Within optB88-vdW//rev-vdW-DF2, the reaction H2* + F* → HF* + H* on Si-terminated hexagonal MoSi2(10-11) (remark: not checked against measurements) is found to have a ΔE of reaction with adsorbates at infinite separation of 0.70 eV.
the reaction Al(Me-amd)(CH3)* → Al(CH3)* + Me-amd* on Al-terminated RuAl(100) (Me-amd: N,N'-dimethylacetamidinate) was studied in RPBE//rev-vdW-DF2 (remark: this method puts whole depositions too far uphill), where its ΔE of reaction with adsorbates at infinite separation equals 0.09 eV.
Within rev-vdW-DF2, dissociation of adsorbed HF into F* and H* on Rh(111) at a F precoverage of 13.9 nm⁻² (1.01 nm² of surface per periodic cell) (remark: not checked against measurements; an adsorbed state may be short-lived; an adsorbed atom has sunk below the surface; the products may have a lower form, or attract) is found to have a ΔE of reaction with adsorbates at infinite separation of 2.17 eV.
the surface reaction Ta(C2H5)F4_ads + H_ads → TaF4_ads + C2H6_ads on Al-terminated Al3Ta(110) was studied in r2SCAN+rVV10//rev-vdW-DF2 (remark: this method puts whole depositions too far uphill), where its ΔE of reaction with adsorbates at infinite separation equals -0.52 eV.
the Langmuir–Hinshelwood step cyclo[C(CHCH3)CHCHCHCH](a) + O(a) → cyclo[C(CHCH2)CHCHCHCH](a) + OH(a) over Ir(111) was studied in RPBE//rev-vdW-DF2 (remark: not checked against measurements), where its ΔE of reaction with adsorbates at infinite separation equals 0.29 eV.
Within optB88-vdW//r2SCAN+rVV10, the reaction O-H* + Hf(MeCp)2Me(OMe) → O-Hf(MeCp)2Me* + MeOH (Hf(MeCp)2Me(OMe) = methoxo(methyl)bis(methylcyclopentadienyl)hafnium) at a full inhibitor layer of bis(dimethylamino)dimethylsilane (bound by SiMe2(NMe2)2 + H* → SiC4H12N* + C2H7N; 1.7 per nm²), less one molecule per cell, on amorphous HfO2 with 6.7 OH per nm² (1.19 nm² cell) (remark: not checked against measurements; a spectator ligand has slipped on or left its metal; one patch of a glass that a learned potential made) is found to have a ΔE_rxn (separated reactants → adsorbed products) of -0.67 eV.
Within optB88-vdW//r2SCAN+rVV10, the reaction [C4H9S]* + TaCl5 → Cl* + [C4H9S]TaCl4* at a full inhibitor layer of butanethiol (bound by BuSH → C4H9S* + ½ H2; 5.9 per nm²), less one molecule per cell, on pristine Mo(110) (cell footprint 1.54 nm²) (remark: not checked against measurements; other bonds change too) is found to have a ΔE_rxn (separated reactants → adsorbed products) of -1.75 eV.
Within r2SCAN+rVV10, the reaction O-H* + Ru(EtCp)(NC4H4) → O-Ru(NC4H4)* + EtCpH (Ru(EtCp)(NC4H4) = (ethylcyclopentadienyl)(pyrrolyl)ruthenium) on a-SiO2 (4.1 OH/nm²) (cell footprint 1.45 nm²) (remark: not checked against measurements; one patch of a glass that a learned potential made; the reference surface relaxed to a lower form; the slab has a lower form) is found to have a ΔE_rxn (separated reactants → adsorbed products) of 0.10 eV, a ΔE, separated reactants → separated products of 2.29 eV, a ΔE, separated reactants → separated products, annealed surface of 1.74 eV and an energy cost of desorbing the volatile by-product of 2.19 eV.
the dissociation of adsorbed CHOH into adsorbed HCO and H on Ni/Si-terminated NiSi(010) (b < a < c setting) was studied in rev-vdW-DF2 (remark: not checked against measurements), where its ΔE of reaction with adsorbates at infinite separation equals -0.75 eV.
Within r2SCAN+rVV10//rev-vdW-DF2, the reaction CH3C(CH)CH* → CH3C(C)CH* + H* on Al/Sc-terminated Al3Sc(111) (remark: not checked against measurements) is found to have a ΔE of reaction with adsorbates at infinite separation of 0.49 eV.
C2H5* dissociation to C2H4* + H* on the TiN(100) surface exposing both N and Ti was studied in rev-vdW-DF2 (remark: not checked against measurements), where its ΔE of reaction with adsorbates at infinite separation equals 0.90 eV.
Within rev-vdW-DF2//r2SCAN+rVV10, the reaction MoO2Cl2 → MoO2Cl* + Cl* at a full inhibitor layer of ethanol (bound by EtOH → C2H5O* + ½ H2; 5.7 per nm²), less one molecule per cell, on pristine Ru(0001) (cell footprint 1.57 nm²) (remark: not checked against measurements; the inhibitors move aside, over an unknown barrier) is found to have a ΔE_rxn (separated reactants → adsorbed products) of -2.58 eV.
The reaction Hf(MeCp)2Me(OMe) → Hf(MeCp)2(OMe)* + Me* (Hf(MeCp)2Me(OMe) = methoxo(methyl)bis(methylcyclopentadienyl)hafnium) at a full inhibitor layer of (dimethylamino)trimethylsilane (bound by SiMe3(NMe2) → SiC5H14N* + ½ H2; 2.0 per nm²), less one molecule per cell, on pristine W(110) (cell footprint 1.48 nm²) was studied in optB88-vdW//r2SCAN+rVV10 (remark: not checked against measurements), where its ΔE_rxn (separated reactants → adsorbed products) equals -1.57 eV.
the elementary step CH3NHCH2* + * → CH3NHCH* + H* on Co(0001) was studied in rev-vdW-DF2 (remark: not checked against measurements), where its ΔE of reaction with adsorbates at infinite separation equals -0.09 eV.
Within optB88-vdW//rev-vdW-DF2, the surface step MoI4* + Si* ⟶ MoI3* + SiI* on Mo3Si(110) terminated by Si (remark: this method puts whole depositions too far uphill) is found to have a ΔE of reaction with adsorbates at infinite separation of -0.47 eV.
the reaction Ru(cyclo[CCHCHCHCH])(Cp)* → Ru(Cp)* + cyclo[CCHCHCHCH]* on Ru/Si-terminated CsCl-type RuSi(110) was studied in optB88-vdW//rev-vdW-DF2 (remark: this method puts whole depositions too far uphill), where its ΔE of reaction with adsorbates at infinite separation equals 0.37 eV.
Within rev-vdW-DF2//r2SCAN+rVV10, the reaction HfCl4 → HfCl3* + Cl* at a full inhibitor layer of 3-hexyne (bound by hexyne + H* → C6H11*; 2.8 per nm²), less one molecule per cell, on Cu2O(100) surface bearing 5.6 bridging OH groups per nm², representing the native oxide of copper (cell footprint 1.43 nm²) (remark: not checked against measurements) is found to have a ΔE_rxn (separated reactants → adsorbed products) of -1.35 eV.
Within optB88-vdW//rev-vdW-DF2, the surface reaction cyclo[CH2CH2CH2CH2CH](ads) → cyclo[CH2CH2CH2CHCH](ads) + H(ads) on NiAl(110) with mixed Al/Ni termination (remark: not checked against measurements) is found to have a ΔE of reaction with adsorbates at infinite separation of 0.00 eV.
the surface reaction cyclo[CH2CH2CH2CH2CH](ads) → cyclo[CH2CH2CH2CHCH](ads) + H(ads) on IrAl(110) with mixed Al/Ir termination was studied in rev-vdW-DF2 (remark: not checked against measurements), where its ΔE of reaction with adsorbates at infinite separation equals -0.78 eV.
Within r2SCAN+rVV10, the reaction Ge2H6(g) → GeH3* + GeH3* (dissociative adsorption; the two halves go to facing atoms of two dimer rows) at whichever two nearby dimer atoms give the lowest path (bare Si and bare Si) on clean Ge(001)-2×1, with its top layer of Si (2.56 nm² cell) (remark: not checked against measurements; a state with two lone dangling bonds may have a lower, spin-polarized form) is found to have an energy change on going from the separated reactants to the product of -2.37 eV.
Within RPBE//rev-vdW-DF2, the elementary step CH3C(CH)O* → CH3C(C)O* + H* on the Si-terminated (011) surface of MnP-type RhSi (axes b < a < c) (remark: not checked against measurements) is found to have a ΔE of reaction with adsorbates at infinite separation of 0.82 eV.
The reaction Hf(NO3)4 → HfN4O12* (with its ring open) at a full inhibitor layer of aniline (bound by aniline → C6H6N* + ½ H2; 5.4 per nm²), less one molecule per cell, on bare Cu(111) (1.48 nm² cell) was studied in rev-vdW-DF2//r2SCAN+rVV10 (remark: not checked against measurements), where its ΔE_rxn (separated reactants → adsorbed products) equals 0.14 eV.
the elementary step SiI3* + * → SiI2* + I* on CoSi2(111) with Si termination was studied in optB88-vdW//rev-vdW-DF2 (remark: not checked against measurements), where its ΔE of reaction with adsorbates at infinite separation equals -0.38 eV.
Within rev-vdW-DF2, the reaction Al(CH3)I* → Al(CH3)* + I* on Al-terminated θ-CuAl2(001) (remark: this method puts whole depositions too far uphill) is found to have a ΔE of reaction with adsorbates at infinite separation of 0.19 eV.
The reaction H* + H* → H2(g) (recombinative desorption) at neighbouring atoms of two dimers in one row (Si-H and Si-H) on biaxially strained H-covered Si(001)-(2×1), ε = +3.0% (cell cross-section 2.51 nm² parallel to the surface) was studied in HSE06-D3(BJ)//r2SCAN+rVV10 (remark: not checked against measurements), where its reaction energy to the separated products equals 2.28 eV, its E_rxn, adsorbed final state, no desorption equals 2.21 eV and its energy needed to release the adsorbed product into the gas phase equals 0.07 eV.
Within rev-vdW-DF2//r2SCAN+rVV10, the reaction [C2H5O]* + Mo(NtBu)2(NMe2)2 → NMe2* + [C2H5O]Mo(NtBu)2(NMe2) (Mo(NtBu)2(NMe2)2 = bis(tert-butylimido)bis(dimethylamido)molybdenum) at a full inhibitor layer of ethanol (bound by EtOH + OH* → C2H5O* + H2O; 5.4 per nm²) on a-Al2O3 (7.2 OH/nm²) (cell footprint 1.11 nm²) (remark: not checked against measurements; one patch of a glass that a learned potential made; the slab has a lower form) is found to have a ΔE, separated reactants → separated products of 1.43 eV.
The reaction Si-Si + H2O → Si-OH + H-Si of one molecule with one Si-Si bond in hydrogenated amorphous silicon (a-Si:H) containing 10% hydrogen (H12Si108 supercell) (average of 3 typical bonds) was studied in r2SCAN+rVV10 (remark: this method missed its lab check on reaction energies; a learned potential made the glass; some cells of the glass have a lower form; many such bonds gave no path), where its energy of reaction from the separated gas molecule and glass, negative when energetically favored equals 0.72 eV.
Within RPBE//rev-vdW-DF2, CH2CH* -> CH2C* + H* on δ-Ni2Si(100) with Ni termination, in the b < a < c setting (remark: not checked against measurements) is found to have a ΔE of reaction with adsorbates at infinite separation of 0.41 eV.
Pt(CH3)* → Pt* + CH3* on the Si-terminated PtSi(011) surface (b < a < c) was studied in optB88-vdW//rev-vdW-DF2 (remark: this method puts whole depositions too far uphill), where its ΔE of reaction with adsorbates at infinite separation equals -0.53 eV.
Within rev-vdW-DF2, the surface reaction CH2* + O* ⟶ CH* + OH* on the Pt(111) slab (remark: not checked against measurements) is found to have a ΔE of reaction with adsorbates at infinite separation of -0.59 eV.
the elementary step CH3C(CH2)OH* + * → CH2C(CH2)OH* + H* on Ni(111) was studied in RPBE//rev-vdW-DF2 (remark: not checked against measurements), where its ΔE of reaction with adsorbates at infinite separation equals 0.09 eV.
the reaction AlH(N(CH3)2)2* → AlH(N(CH3)2)* + N(CH3)2* on Al-terminated Al3Ti(110) was studied in RPBE//rev-vdW-DF2 (remark: this method puts whole depositions too far uphill), where its ΔE of reaction with adsorbates at infinite separation equals 0.18 eV.